{"compound": "hexagonal Ti6CuGa2", "space_group": "P-62m", "method": "MACE-MPA-0 (machine-learned potential)", "remark": "without LO-TO splitting", "highest zone-center phonon [cm-1]": 233}
{"compound": "karrooite (MgTi2O5)", "space_group": "Cmcm", "method": "r2SCAN", "remark": "doubtful", "electron effective mass [m_e]": 1.89}
{"compound": "rhombohedral CdZnSSe", "space_group": "R3m", "method": "PET-MAD-S 1.6 (machine-learned potential)", "lowest optical phonon at the zone centre (negative if imaginary) [cm⁻¹]": 49.76}
{"compound": "RuInO4", "space_group": "P21/c", "system": "+3% biaxial strain in the (001) plane", "method": "HSE06", "largest spin moment on one atom [μB]": 2.120}
{"compound": "monoclinic Ba4SiF4", "space_group": "C2/m", "method": "PET-MAD-S 1.6 (machine-learned potential)", "remark": "without LO-TO splitting", "highest zone-center phonon [cm-1]": 289}
{"compound": "Sc6Bi2SbTe3", "space_group": "C2/m", "system": "-1.5% biaxial strain in the (001) plane", "method": "PBEsol", "volume [Å³/atom]": 25}
{"compound": "tetragonal MgHgZn2S4", "space_group": "I-42m", "method": "r2SCAN", "hole mass (harmonic mean over directions) [m_e]": 0.464}
{"compound": "epsilon-Ti2N", "system": "under biaxial strain of +1.2% in the (100) plane", "method": "rVV10", "density of states within about 0.2 eV of the Fermi level [states/eV per atom]": 0.511, "energy relative to the unstrained cell [meV/atom]": 3.528, "mean in-plane stress, positive in tension [GPa]": 3.752}
{"compound": "rhombohedral In7GaAs5Sb3", "space_group": "R3m", "method": "PET-MAD-S 1.6 (machine-learned potential)", "shear modulus (Hill average) [GPa]": 23.87, "Young's modulus (Hill average) [GPa]": 61.91, "elastic constant C11 [GPa]": 86.77, "elastic constant C12 [GPa]": 34.77, "elastic constant C13 [GPa]": 29.08, "elastic constant C33 [GPa]": 97.43}
{"compound": "monoclinic C13H10N4O5", "space_group": "C2", "system": "under biaxial strain of +1.5% in the (010) plane", "method": "HSE06+D3", "calculated smallest direct gap [eV]": 3.094, "energy relative to the unstrained cell [meV/atom]": 0.089, "mean in-plane stress, positive in tension [GPa]": 0.463}
{"compound": "rhombohedral Ti3VTe6", "space_group": "R-3", "method": "PET-OMat-S (machine-learned potential)", "shear modulus (Hill average) [GPa]": 32.38, "Young's modulus (Hill average) [GPa]": 76.17, "elastic constant C11 [GPa]": 77.73, "elastic constant C12 [GPa]": 14.42, "elastic constant C13 [GPa]": 27.32, "elastic constant C33 [GPa]": 59.71}
{"compound": "cubic Zr4Pt7Ge6", "space_group": "Im-3m", "method": "PET-OMat-S (machine-learned potential)", "bulk modulus [GPa]": 152}
{"compound": "orthorhombic BaPb3S4", "space_group": "Cmmm", "method": "HSEsol", "calculated smallest direct gap [eV]": 1.331}
{"compound": "rhombohedral Ge7S6Se", "space_group": "R-3", "method": "PET-MAD-S 1.6 (machine-learned potential)", "bulk modulus [GPa]": 25}
{"compound": "CI2Se4", "space_group": "Pna21", "method": "HISS", "calculated band gap [eV]": 2.7}
{"compound": "monoclinic YAlCl6", "space_group": "C2", "system": "under biaxial strain of -2% in the (001) plane", "method": "PET-OMat-S+D3(BJ) (machine-learned potential)", "volume [Å³/atom]": 25}
{"compound": "triclinic C34H20F4O2", "space_group": "P-1", "system": "under an applied pressure of 6 GPa", "method": "HSE06+D3(BJ)", "remark": "doubtful", "hole mass (harmonic mean over directions) [m_e]": 1.266}
{"compound": "ilmenite-type MgSnO3", "space_group": "R-3", "method": "r2SCAN", "formation energy [eV/atom]": -2.4}
{"compound": "tetragonal Ga2TeSe4", "space_group": "I4/m", "system": "-1% uniaxial deformation along [001]", "method": "HSE06", "mean transverse strain [%]": 0.337}
{"compound": "monoclinic Co5Pd2Ni5", "space_group": "C2/m", "method": "EAM (force field)", "volume [Å³/atom]": 12}
{"compound": "rhombohedral V2Mn3CoGa2", "space_group": "R3m", "method": "r2SCAN", "remark": "doubtful", "density of states within about 0.2 eV of the Fermi level [states/eV per atom]": 0.536, "spin polarisation near the Fermi level [%]": -1.46, "largest spin moment on one atom [μB]": 3.497}
{"compound": "C4H5N3Te", "space_group": "P-1", "method": "SOGGA11", "remark": "doubtful: it includes the strain energy of another functional's geometry", "formation energy [eV/atom]": 0.2}
{"compound": "TaPt5", "space_group": "C2/m", "method": "PET-OMat-S (machine-learned potential)", "shear modulus (Hill average) [GPa]": 93.65, "Young's modulus (Hill average) [GPa]": 249.4, "Poisson's ratio (Hill average)": 0.332, "longitudinal speed of sound in a polycrystal [km/s]": 4.284, "transverse speed of sound in a polycrystal [km/s]": 2.151, "elastic Debye temperature [K]": 286.1}
{"compound": "orthorhombic Au3AgIn3Bi2", "space_group": "C2221", "method": "OFR2", "remark": "doubtful: it includes the strain energy of another functional's geometry", "formation energy [eV/atom]": -0.1}